rev-vdW-DF2 on r2SCAN+rVV10 geometries run on one Cr atom on free-standing graphene with a single C vacancy, at 4% biaxial tension (remark: not checked against measurements; leaving the opening costs more) finished: barrier to pass through the sheet from where it lands = 1.77 eV
RPBE on r2SCAN+rVV10 geometries run on Co adatom on free-standing bicrystalline graphene with a pentagon-heptagon tilt boundary, θ = 21.8° (remark: not checked against measurements; assumes that the spin changes freely) finished: barrier to pass through the sheet from where it lands = 3.48 eV
HSE06+rVV10 on r2SCAN+rVV10 geometries run on single Ga adatom on freestanding monolayer graphene with a divacancy edged by 4 alternating N and O dopants (remark: not checked against measurements) finished: barrier to pass through the sheet from where it lands = 1.68 eV
rev-vdW-DF2 on r2SCAN+rVV10 geometries run on single Na atom on freestanding pristine monolayer MoTe2 in the 1H phase (remark: not checked against measurements) finished: barrier to pass through the sheet from where it lands = 3.52 eV
rev-vdW-DF2 on r2SCAN+rVV10 geometries run on one Rh atom on free-standing monolayer 1H-MoSe2 with two neighbouring empty Se columns (remark: not checked against measurements; leaving the opening costs more) finished: barrier to pass through the sheet from where it lands = 0.26 eV
rev-vdW-DF2 on r2SCAN+rVV10 geometries run on Au adatom on freestanding O-doped divacancy graphene with 4 O atoms substituted at the vacancy edge (remark: not checked against measurements) finished: barrier to pass through the sheet from where it lands = 2.38 eV
r2SCAN+rVV10 run on Pd adatom on free-standing single-layer 1T-PtSe2 with a V_Pt monovacancy (remark: not checked against measurements; may not be converged; a trap on the path costs more to leave; the highest hop lies on one face, not in the crossing) finished: barrier to pass through the sheet from where it lands (from above) = 0.22 eV, barrier to pass through the sheet from where it lands (from below) = 2.01 eV
r2SCAN+rVV10 run on one Ti atom on free-standing graphene with a 21.8° tilt boundary of pentagons and heptagons (remark: not checked against measurements; assumes that the spin changes freely) finished: barrier to pass through the sheet from where it lands = 4.61 eV
RPBE on r2SCAN+rVV10 geometries run on one Hf atom on free-standing monolayer h-BN with a single B vacancy whose 3 rim atoms are replaced by O (remark: not checked against measurements) finished: barrier to pass through the sheet from where it lands = 2.25 eV
rev-vdW-DF2 on r2SCAN+rVV10 geometries run on lone K atom on free-standing defective graphene with a two-atom vacancy (remark: not checked against measurements) finished: barrier to pass through the sheet from where it lands = 7.14 eV
HSE06+rVV10 on r2SCAN+rVV10 geometries run on one Li atom on free-standing graphene with a four-atom hole (one C and its three neighbours) (remark: not checked against measurements; leaving the opening costs more) finished: barrier to pass through the sheet from where it lands = 0.10 eV
r2SCAN+rVV10 run on V adatom on free-standing single-layer hexagonal BN with a four-atom vacancy (one N plus its three nearest neighbours) and 6 O-substituted rim atoms (remark: not checked against measurements; assumes that the spin changes freely) finished: barrier to pass through the sheet from where it lands = 0.15 eV